Crystal & Case & Functional & Remark & Mean cadmium–ligand distance [Å] & Effective coordination number (ECoN) of Cd & Mean zirconium–ligand distance [Å] & Effective coordination number (ECoN) of Zr \\
\hline
defect pyrochlore phase of CdZrO₃ & stress-free, space group Fd-3m & r2SCAN+rVV10 & not checked against measurements; the defect-pyrochlore cell is probably only metastable; the defect-pyrochlore cell's phonons weren't tested & 2.452 & 6 & 2.089 & 6 \\